First-principles data

potassium lead bromide KPb2Br5 (I4/mcm, no. 140) | r²SCAN+rVV10 | rms displacement at 298 K (K, c): 0.175 Å | rms displacement at 298 K (K, perpendicular to c): 0.193 Å | rms displacement at 298 K (Pb, c): 0.176 Å | rms displacement at 298 K (Pb, perpendicular to c): 0.139 Å | rms displacement at 298 K (Br, c): 0.156 Å | rms displacement at 298 K (Br, perpendicular to c): 0.147 Å
Sm4N2S3 (C2/m, no. 12) | r2SCAN | nearest neighbours (Sm–N): 2.20 Å | nearest neighbours (Sm–S): 2.79 Å